Calculated properties

WC predicts that a (110) slab of zinc-blende GaAs (12.1 Å slab) has a computed bandgap of 0.86 eV. Experiment gives bulk GaAs (F-43m) a band gap of 1.43 eV (bulk).
PW91 predicts that an atomically thin sheet of Bi2Sb2Se2STe3 has a mixing enthalpy ΔH_mix with respect to Bi2Sb2Se3Te3 and Bi2Sb2S3Te3 in the same 2D structure of 1.109 meV/atom.
MACE-MPA-0 (machine-learned potential) gives rhombohedral Sn2ZrTiO6 [R3m, rhombohedral] a GH of 20.04 GPa, a polycrystalline Young's modulus (Hill) of 56.27 GPa, an elastic constant C11 of 179.0 GPa, an elastic constant C12 of 99.66 GPa, an elastic constant C13 of 50.46 GPa and an elastic constant C33 of 138.7 GPa.
BLYP predicts that Ta3Nb3C5N [C2] has a computed bandgap of 0.00 eV.
SevenNet-0 (machine-learned potential) gives monoclinic CdHgGa2Al2Te8 [C2, monoclinic] an E_mix (ref. HgGaAlTe4 and CdGaAlTe4, both I-4) of -0.227 meV/atom.
r2SCAN meta-GGA predicts that monoclinic HfZrSe2Te2 [P2/m, monoclinic] (remark: doubtful: it includes the strain energy of another functional's geometry) has an enthalpy of formation of -1.27 eV per atom.
DFT (PBEsol) gives a (001) slab of cubic WAl12 [Im-3, cubic] (3.8 Å slab) (remark: doubtful: it includes the strain energy of another functional's geometry) a surface energy per unit area of 1.48 J m-2.
DFT (PBE) gives tetragonal Ru2Fe2PdNi3 [P4mm, tetragonal] a cell length a of 2.595 angstrom and a unit-cell parameter c of 14.88 angstrom.
PET-MAD-S 1.6+D3(BJ) (machine-learned potential) gives a (11-20) slab of rhombohedral ordered Ga0.25Al0.75Sb [R3m, rhombohedral] (11.0 Å slab) a surface energy per unit area of 0.76 J m-2.
DFT (PBEsol) gives the (11-20) surface of Si2CGe [P3m1] (5.2 Å film) a surface energy per unit area of 1.08 J m-2.
revTPSS predicts that Si substituting for Al in Al [Fm-3m] (1 in 27) has a density of states N(E) averaged over approximately EF ± 0.4 eV of 0.426 states/eV per atom.
r2SCAN meta-GGA gives cubic ZnCdIn4O8 [F-43m, cubic] (remark: doubtful: it includes the strain energy of another functional's geometry) an E_mix (ref. ZnIn2O4 and CdIn2O4, both Fd-3m) of 11.59 meV/atom.
DFT (PBE) gives orthorhombic ordered PtSi0.5Ge0.5 [Pmc21, orthorhombic] an enthalpy of formation of -0.55 eV per atom.
DFT (PBE) predicts that neutral H(i) in hexagonal diamond Si [P63/mmc, hexagonal] (relative to the pure elements, supercell of 36 atoms) has a defect formation enthalpy ΔHf of 1.52 eV.
DFT (PBE) gives Cd(Tl) in trigonal Pt2TlS3 [P-3m1, trigonal] (1-in-6 replacement) (remark: doubtful) a substitution energy E_sub of 0.72 eV.
DFT (PBEsol) predicts that C(N) (next to 3 Si) in rhombohedral ordered Ge1.5Si1.5N4 [R3, rhombohedral] (1-in-16 replacement) has a cell length a of 9.465 angstrom, a unit-cell parameter c of 5.717 angstrom, a mean dopant–neighbour distance over the 3 closest atoms of 1.865 angstrom and a relative change in volume per atom of 1.157 %.
r2SCAN meta-GGA predicts that orthorhombic Ag3CuSn2 [Immm, orthorhombic] has a density of states N(E) averaged over approximately EF ± 0.2 eV of 0.319 states/eV per atom.
r2SCAN meta-GGA predicts that tetragonal ordered Ga0.75Al0.25As [P-42m, tetragonal] (-1.2% biaxial strain in the (001) plane) has a cell length a of 5.612 angstrom and a unit-cell parameter c of 5.721 angstrom.
optB88-vdW predicts that a (110) slab of tetragonal WMo2 [I4/mmm, tetragonal] (4.4 Å slab) has a WF of 4.80 eV.
DFT (PBEsol) gives the (11-20) surface of AgInSSe [R3m] (3.8 Å film) an electron affinity of 3.59 eV.
DFT (PBE) gives orthorhombic Si4C3Ge [Amm2, orthorhombic] a density of states N(E) averaged over approximately EF ± 0.4 eV of 0.109 states/eV per atom.
DFT (PBE) predicts that monoclinic Na3LiC2O6 [Cm, monoclinic] has a mass per unit volume of 2.240 g/cm3, a mean NN distance of 1.624 angstrom, a cell length a of 9.388 angstrom, a lattice parameter b of 5.141 angstrom, a unit-cell parameter c of 6.100 angstrom and a cell angle beta (conventional cell) of 99.41 degrees.
SevenNet-0 (machine-learned potential) gives tetragonal CoPtAl2 [P4/mmm, tetragonal] an enthalpy of formation of -0.81 eV per atom.
SevenNet-l3i5 (machine-learned potential) predicts that a (100) slab of orthorhombic TiPtSi2 [Pmn21, orthorhombic] (8.0 Å slab) has a surface energy per unit area of 0.96 J m-2.